Q: What does r2SCAN ΔSCF on r2SCAN+rVV10 geometries give for a Cl atom (bonded to Ta, and to Hf of the surface) of intact adsorbed TaCl5 on monoclinic HfO2(-111) fluorinated to 18.3 F atoms/nm² (0.76 nm⁻² coverage) (remark: its lab check passed, but had no case like this; the surface is metastable, as it has a lower form; partly dissociated, with a bond stretched by over 18%; a bond of the surface opens)?
A: The core-level Cl 2p3/2 binding energy (from the vacuum level of the adsorbate-free surface, calibrated to one measured line) is 206.15 eV.

Q: What does HSE06 ΔSCF on r2SCAN+rVV10 geometries give for a Cl atom (in C6H18ClGaSbSi2; bonded to Ga; accepting an H bond from O) of the adsorbed product of the step O-GaCl2* + Sb(SiMe3)3 → O-GaCl(Sb(SiMe3)2)* + SiMe3Cl (earlier: GaCl3 monomer binds at O-H and loses Cl as HCl) on α-cristobalite SiO2 (101) with silanol number αOH = 4.9 nm⁻² (single silanols) (0.61 nm⁻² coverage) (remark: its lab check passed, but had no case like this; the product may have lower forms; less sure, as electrons probably drifted into a level that the hole pulls down)?
A: The core-level Cl 2p3/2 binding energy (from the vacuum level of the adsorbate-free surface, calibrated to one measured line) is 204.52 eV.

Q: What does r2SCAN ΔSCF on r2SCAN+rVV10 geometries give for a Cl atom (bonded to Zr, and to Cu of the surface; one of 4 alike) of intact adsorbed ZrCl4 on pristine copper (100) substrate (0.99 nm⁻² coverage) (remark: its lab check passed, but had no case like this)?
A: The core-level Cl 2p3/2 binding energy (from the Fermi level, calibrated to one measured line) is 198.63 eV.

Q: What does HSE06 ΔSCF on r2SCAN+rVV10 geometries give for a Cl atom (bonded to Si, and to Zr of the surface; Cl-Si 2.20 Å, Cl-surface Zr 2.71 Å) of intact adsorbed SiHCl3 on bare m-ZrO2(-111) surface (0.75 nm⁻² coverage) (remark: its lab check passed, but had no case like this; at best metastable, as a reacted form is lower)?
A: The core-level Cl 2p3/2 binding energy (from the vacuum level of the adsorbate-free surface, calibrated to one measured line) is 204.54 eV.